| compound | space group | case | method | remark | result | measured |
|---|---|---|---|---|---|---|
| triclinic Ti2Mo8AlNi | P-1 | pressurized to 9 GPa | DFT (PBEsol) | - | density of states within about 0.4 eV of the Fermi level 0.936 states/eV per atom | - |
| trigonal TaMo2Se2Te4 | P3m1 | - | rev-vdW-DF2 | - | formation energy -0.43 eV per atom | - |
| cubic Te | Pm-3m | - | DFT (PBEsol) | - | lattice constant a 3.150 Å; density 6.779 g/cm³; mean distance to the nearest neighbour 3.150 Å; shortest distance from Te to its first shell of neighbours 3.150 Å; longest distance from Te to its first shell of neighbours 3.150 Å | Te (P3121): density = 6.247 g/cm³ (293 K, X-ray) |
| tetragonal Ta3Pd2 | I4/mmm | - | EAM (force field) | - | volume 17.3 Å³ per atom | - |
| rhombohedral FrK2Ag3Sb2 | R-3m | - | DFT (r2SCAN) | - | lattice constant a 6.310 Å; lattice constant c 23.19 Å; density 5.408 g/cm³; mean distance to the nearest neighbour 3.117 Å | - |
| tetragonal Rh4Zn3P | I4/mmm | - | optB88-vdW | - | density of states within about 0.2 eV of the Fermi level 0.268 states/eV per atom | - |
| orthorhombic PbSiCSn | Pmm2 | - | optB88-vdW | doubtful: it includes the strain energy of another functional's geometry | formation energy 0.66 eV per atom | - |
| rhombohedral BiAsSe3 | R3m | - | rVV10 | - | lowest optical phonon at the zone centre (negative if imaginary) 32.18 cm⁻¹ | - |